{"compound": "SnTeS4", "system": "substitutional Bi on the Sn site in a sheet, substituted fraction x = 1/12", "method": "HSE", "ionization energy [eV]": 6.4}
{"compound": "ordered Sn0.4Ge0.6Se0.4Te0.6 (11-20) surface", "space_group": "R3m, rhombohedral", "system": "8.3-Å-thick slab", "method": "HISS", "ionization energy [eV]": 5.2}
{"compound": "In2GaAsSb2", "space_group": "I-4m2", "system": "(100) surface, 8.8 Å film", "method": "GGA-PBEsol", "ionization energy [eV]": 4.6}
{"compound": "KPtO6I (11-20) surface", "space_group": "P312, trigonal", "system": "10.4-Å-thick slab", "method": "r²SCAN", "ionization energy [eV]": 6.6}
{"compound": "Ba2OsH6 (111) surface", "space_group": "Fm-3m, cubic", "system": "18.4-Å-thick slab", "method": "r²SCAN", "ionization energy [eV]": 2.6}
{"compound": "Rb5H3Cl2 (100) surface", "space_group": "C2/m, monoclinic", "system": "12.5-Å-thick slab", "method": "r2SCAN+D3(BJ)-ATM+SOC", "ionization energy [eV]": 3.7}
{"compound": "Sr2UCu2S5 (010) surface", "space_group": "C2/m, monoclinic", "system": "3.9-Å-thick slab", "method": "GGA-PBEsol", "ionization energy [eV]": 3.6}
{"compound": "AgSbS (100) surface", "space_group": "Pnma, orthorhombic", "system": "6.2-Å-thick slab", "method": "GGA-PBEsol", "ionization energy [eV]": 4.8}
{"compound": "cubic Ba2CaWO6 (110) surface", "system": "11.8-Å-thick slab", "method": "GGA-PBEsol", "ionization energy [eV]": 5.2}
{"compound": "ordered Rb0.5Li0.5Br (100) surface", "space_group": "Immm, orthorhombic", "system": "6.4-Å-thick slab", "method": "GGA-PBEsol", "ionization energy [eV]": 5.8}
{"compound": "TiVC", "space_group": "I-4m2", "system": "(100) surface, 4.1 Å film", "method": "GGA-PBEsol", "ionization energy [eV]": 3.8}
{"compound": "CsAuSe2S (001) surface", "space_group": "C2/c, monoclinic", "system": "7.0-Å-thick slab", "method": "HSE", "ionization energy [eV]": 5.4}
{"compound": "Ti2SnO6", "space_group": "P-31m", "system": "(10-11) surface, 12.4 Å film", "method": "r²SCAN", "ionization energy [eV]": 7.7}
{"compound": "Rb2HgGeSe4 (100) surface", "space_group": "I-4, tetragonal", "system": "7.7-Å-thick slab", "method": "HSE", "ionization energy [eV]": 5.7}
{"compound": "AuSbS2 (001) surface", "space_group": "P-1, triclinic", "system": "11.9-Å-thick slab", "method": "MGGAC", "ionization energy [eV]": 6.0}
{"compound": "Cu2CrSe4", "space_group": "I-42m, tetragonal", "system": "atomically thin sheet, layer count 1", "method": "HSE", "ionization energy [eV]": 5.4}